Calculated properties

Ta substituting for Rh at the Σ3 (111)[1-10] symmetric tilt grain boundary in CsCl-type RhAl, one solute atom per 0.61 nm²
functional: RPBE
remark: not checked against measurements; the fracture surfaces are metastable
Rice-Wang change in cleavage work per impurity atom (negative when embrittling), impurity left in place on cleavage: 0.68 eV

heavily selenium-doped 3C-SiC (F-43m, doping concentration 1.5×10²¹ cm⁻³, 3.12% Si-site substitution), periodic array of neutral dopants, at the undoped r2SCAN lattice, site symmetry -43m, no spin-orbit coupling
functional: LAK on r²SCAN geometries
remark: the same calculation in HSE06 missed its lab check; another form is close in energy, and other methods may prefer it
calculated band gap change of the undoped host at the same electron concentration in a jellium background: -0.103 eV
electron optical effective mass (undoped host, same electron concentration, jellium background): 0.414 m₀
unscreened plasma frequency of the undoped host with the same number of electrons in a jellium background: 3.17 eV

SiH<sub>3</sub>Cl* dissociation to SiH<sub>2</sub>Cl* + H* on the (112) face of Si-terminated tetragonal MoSi<sub>2</sub> carrying 2.4 (CH<sub>3</sub>)<sub>3</sub>CN per nm², 1.65 nm² cell
functional: rev-vdW-DF2
d(Si–H) at the transition state for the bond being cleaved: 1.73 Å
imaginary frequency of the transition state (magnitude, rigid slab): 68 cm^-1
net Bader charge of the adsorbate at the transition state: -0.48 e
ZPVE correction to the forward barrier height: -0.05 eV

Ir (Fm-3m), cleavage on the (110) plane, cut between atomic planes 1.36 Å apart
functional: DFT (r2SCAN)
remark: r2SCAN probably overstates the clean faces' magnetism
rigid-body separation energy E<sub>sep</sub> at a crack opening of 1.05 Å: 3.585 J m⁻²
rigid-body separation energy E<sub>sep</sub> at a crack opening of 1.4 Å: 4.631 J m⁻²
rigid-body separation energy E<sub>sep</sub> at a crack opening of 1.9 Å: 5.646 J m⁻²
rigid-body separation energy E<sub>sep</sub> at a crack opening of 2.6 Å: 6.364 J m⁻²
rigid-body separation energy E<sub>sep</sub> at a crack opening of 3.6 Å: 6.687 J m⁻²
unrelaxed cleavage energy at full separation: 6.777 J m⁻²

wurtzite zinc monoxide (P6<sub>3</sub>mc, #186), Pb replacing Zn, charge +1, spin 1/2, about C3v symmetry, nucleus: Zn with 4 O at 1.95 to 2.01 Å, 3.31 Å from the atom with the most spin, mean of 3 alike
functional: DD-PBE0 on HSE06 geometries
remark: the isotropic part lacks core polarization
isotropic hyperfine coupling constant of ⁶⁷Zn: -2.62 MHz
axial component (A∥ − A<sub>iso</sub>)/2 of the ⁶⁷Zn hyperfine tensor: 0.33 MHz

amorphous Ga-Zn-O with Ga:Zn = 5:1, Ga atom (bonded to 4 O; 2.33 Å from the defect) at interstitial H (charge -1; as a hydroxyl; nearest metals Ga at 2.3 Å, Ga at 2.4 Å, Ga at 2.4 Å, Zn at 2.7 Å and Ga at 3.1 Å)
functional: DFT (r2SCAN)
remark: not checked against measurements; a learned potential made the glass; metals trap two of the electrons; includes a lasting rearrangement of the glass; without the cell's charged background, about 0.2 eV higher per unit of positive charge; with the core hole its sign may differ
initial-state chemical shift of the Ga 1s binding energy from its mean in the defect-free film: 0.26 eV
Ga 1s binding energy shift in the initial-state approximation, relative to the same atom without the defect: 0.30 eV

unmodified NiAl (110) surface, ordered monolayer of the phosphonic acid C4H11O3P (R-PO(OH)2 → RPO3H* + ½ H2, R = butyl), 3.46 molecules per nm², 2 per cell
functional: optB88-vdW on rev-vdW-DF2 geometries
remark: not checked against measurements; noisy by about 0.05 eV
φ (uncoated substrate): 4.89 eV

CO adsorbate on a clean RuO<sub>2</sub>(110) substrate, coverage 0.85 per nm², intact
functional: RPBE
remark: the same calculation in r2SCAN+rVV10 missed its lab check; the slab's magnetism is unchecked
binding energy to the surface (negative if bound): -1.24 eV

m-hafnium(IV) oxide, Sn replacing Hf next to Sn replacing Hf, charge -1, spin 1/2, about C1 symmetry, nucleus: O with 2 Hf at 2.02 to 2.10 Å and 1 Sn at 2.09 Å, 2.09 Å from the atom with the most spin
functional: r²SCAN on HSE06 geometries
remark: this charge is never the stable one; in a test radical the isotropic part was over 25% off the all-electron value
¹⁷O isotropic hyperfine coupling constant: -64.6 MHz
¹⁷O dipolar hyperfine coupling T (A∥ = a<sub>iso</sub> + 2T): -8.56 MHz

gaseous GaCl3(PMe3), name: trichloro(trimethylphosphine)gallium
functional: binary-encounter-Bethe (BEB) theory on G0W0 levels//ωB97X-D3(BJ)
remark: not checked against measurements
total ionisation cross section σ<sub>ion</sub> for 100 eV electrons: 24.7 Å²
total ionisation cross section σ<sub>ion</sub> for 200 eV electrons: 19.4 Å²
total ionisation cross section σ<sub>ion</sub> for 500 eV electrons: 11.4 Å²
total ionisation cross section σ<sub>ion</sub> for 1000 eV electrons: 6.98 Å²

amorphous In-Ga-O with In:Ga = 1:5, O atom (bonded to 1 In and 2 Ga; 2.77 Å from the defect) at an O vacancy (charge 0; the missing O was bonded to 3 Ga; nearest metals Ga at 1.4 Å, Ga at 1.6 Å, Ga at 2.8 Å, Ga at 3.2 Å and Ga at 3.4 Å)
functional: HSE06 on r²SCAN geometries
remark: such values missed their lab check; a learned potential made the glass
oxygen-17 quadrupolar coupling C_Q: 5.02 MHz

amorphous In-Ga-O with In:Ga = 1:1, O atom (bonded to 3 In and 1 Ga; 3.20 Å from the defect) at an O vacancy holding two H (charge +2; as one H on metal and a hydroxyl; the missing O was bonded to 2 In and 1 Ga; nearest metals Ga at 1.8 Å, In at 2.3 Å, In at 2.9 Å, In at 3.7 Å and Ga at 3.7 Å)
functional: HSE06 on r²SCAN geometries
remark: such values missed their lab check; a learned potential made the glass; the sign means little, as η is near 1
oxygen-17 quadrupolar coupling C_Q: 1.49 MHz

amorphous mixed oxide of indium, gallium and zinc in the atomic proportions 3:1:1, O atom (bonded to 1 In and 2 Ga; 3.62 Å from the defect) at an O vacancy (charge +2; the missing O was bonded to 1 In, 1 Ga and 1 Zn; nearest metals In at 2.1 Å, Ga at 2.1 Å, Zn at 2.4 Å, In at 3.2 Å and Ga at 3.3 Å)
functional: HSE06 on r²SCAN geometries
remark: such values missed their lab check; a learned potential made the glass
oxygen-17 quadrupolar coupling C_Q: 5.46 MHz

fragmentation of surface-bound Mo(PF<sub>3</sub>)<sub>5</sub> into surface-bound Mo(PF<sub>3</sub>)<sub>4</sub> and PF<sub>3</sub> on the (001) face of beta-Mo<sub>2</sub>N terminated by molybdenum and nitrogen
functional: r²SCAN+rVV10//rev-vdW-DF2
remark: the same calculation in rev-vdW-DF2 missed its lab check; the path may rise further; a lower path, on which other bonds change too, may exist; only an estimate, as no saddle converged
transition-state energy relative to the adsorbed reactant: 0.52 eV

HfO<sub>2</sub>/SiO<sub>2</sub> gate stack on Si(110), Hf atom (bonded to 7 O at 1.99 to 2.38 Å; 1.9 Å from the defect's centre; 5.1 Å into the amorphous HfO2 from the SiO2/HfO2 interface nearest the channel's lower face) at an O vacancy (charge +2; 4.8 Å into the amorphous HfO2 from the SiO2/HfO2 interface nearest the channel's upper face) in a stack
functional: PBEsol ΔSCF on HSE06 geometries
remark: atoms' shifts narrowly missed their lab check; one small model of the interface; includes a wider rearrangement of the stack; without the defect, a final state kept from drawing electrons into an empty level; a final state kept from drawing electrons into an empty level; the frozen core made Hf's shifts 21% too large in test molecules
E<sub>B</sub>(Hf 4f, with defect) − E<sub>B</sub>(Hf 4f, same atom without defect): 0.41 eV
initial-state contribution to the Hf 4f core-level shift relative to the same atom without the defect: 0.52 eV
final-state relaxation contribution to the Hf 4f BE shift vs. the same atom with no defect: -0.11 eV

adlayer of cod on Al/Cu-terminated η2-CuAl(001) (axes b < c < a), 1.48 nm² cell, cod: 1,5-cyclooctadiene
functional: rev-vdW-DF2
remark: not checked against measurements
integral adsorption energy per adsorbate at 0.7 nm⁻² (negative if bound): -1.40 eV
integral adsorption energy per adsorbate at 1.4 nm⁻² (negative if bound): -1.39 eV
integral adsorption energy per adsorbate at 2.0 nm⁻² (negative if bound): -1.35 eV
integral adsorption energy per adsorbate at 2.7 nm⁻² (negative if bound): -1.24 eV

cubic zirconium(III) nitride (ZrN) (Fm-3m, #225), Hf diffusion by exchange with a vacancy, on Zr's site, paired with a vacancy of Zr
functional: DFT (r2SCAN)
hafnium Bader net charge in the minimum-energy state: 2.16 e
magnetic moment of Hf in the lowest-energy state: 0 μ_B
ΔV<sub>rel</sub> (ground state): -4.0 Å³
d<sub>min</sub>(Hf-N) in the lowest-energy configuration: 2.22 Å

breaking of the Sc-O bond in a cluster model of Sc<sub>2</sub>O<sub>3</sub>, ScF<sub>2</sub>(H<sub>2</sub>O)-OSc(OH)<sub>2</sub>(H<sub>2</sub>O), on reaction with H<sub>3</sub>PO<sub>4</sub> in the aqueous phase, 3 further explicit waters, etchant at 1 mol/L, a path on which the metal first binds the new group
functional: PBE0-D3(BJ)/SMD//B3LYP-D4
remark: this method missed its lab check; the metal has fewer neighbors than in many solids, so may react far more easily than its film; the metal may hold too few waters; ωB97M-V's barriers on metals are below measured ones; forms with a further bridge, which can be much lower, were left out
largest free energy barrier at 25 °C measured from the reactants or any preceding minimum: 41.4 kJ/mol
log10 of the pseudo-first-order Eyring rate constant per bond in s⁻¹ at 25 °C and 1 mol/L etchant: 5.5

loss of one H atom from adsorbed CH<sub>3</sub>NCH to the Al/Ru-terminated RuAl(110) surface, leaving CH<sub>3</sub>NC* and H*
functional: harmonic transition-state theory on rev-vdW-DF2
remark: this method missed its lab check on barriers
log10 of the forward rate coefficient in s⁻¹ at 200 °C: 8.7
log10 of the forward rate coefficient in s⁻¹ at 300 °C: 9.8
log10 of the forward rate coefficient in s⁻¹ at 400 °C: 10.6
lg(k<sub>rev</sub>/s⁻¹) at 300 °C, site-normalised, unit coverages: 6.8

OH on the Si-terminated (110) surface of Mo<sub>3</sub>Si precovered with 17.7 O/nm², 1.35 nm² cell
functional: rev-vdW-DF2
remark: this method missed its lab check on clean surfaces; the surface itself rearranges; the layer rearranges into a lower form than its reference; the layer has a lower arrangement that the search missed; may include a further rebuilding of the surface
formation energy with H<sub>2</sub>O(g) and H<sub>2</sub>(g) as reference states: -2.57 eV
adsorption energy relative to that on the clean surface (positive = destabilized): -1.78 eV

c-CH<sub>2</sub>CH<sub>2</sub>CHCHCH<sub>2</sub>CHCHCH/Pt(111)
functional: RPBE//rev-vdW-DF2
remark: the same calculation in rev-vdW-DF2 missed its lab check
formation energy with CH<sub>4</sub>(g) and H<sub>2</sub>(g) as reference states: 9.32 eV

near-interface V_Ge in a SiO<sub>2</sub>/Si<sub>0.5</sub>Ge<sub>0.5</sub>(001) stack (Si<sub>0.5</sub>Ge<sub>0.5</sub> strained to the Si lattice), 9.0 Å into the Si0.5Ge0.5 from interface 2, at a site bonded to 2 Ge + 2 Si
functional: hybrid DFT (HSE06)
remark: one site in one model; one charge is only metastable; the defect moves or rebonds away from this site; this method missed its lab check; includes rebonding
vertical charge transition level above the Si<sub>0.5</sub>Ge<sub>0.5</sub> VBM (charge -4 → -3): 1.09 eV
reorganization energy in the final charge state, q = -4 → -3: 0.18 eV
mass-weighted displacement ΔQ between charge states -3 and -4: 5.2 amu^½ Å

orthorhombic silicon carbodiimide nitride (Si<sub>2</sub>CN<sub>4</sub>) (Aea2, #41), Ag replacing C
functional: hybrid DFT (HSE06)
remark: this charge state isn't settled
r<sub>min</sub>(Ag–N), charge state q = +2: 2.15 Å
Ag displacement from the ideal lattice site, charge state +2: 1.61 Å

homogeneous gas reaction in which ReF<sub>6</sub> and BH<sub>3</sub> swap ligands to yield ReHF<sub>5</sub> and BH<sub>2</sub>F
functional: ωB97M-V//ωB97X-D3(BJ)
remark: not checked against measurements; strong spin-orbit coupling is left out
transition-state enthalpy (298 K, doublet, step 1 of 2) relative to infinitely separated reactants: 29.6 kJ/mol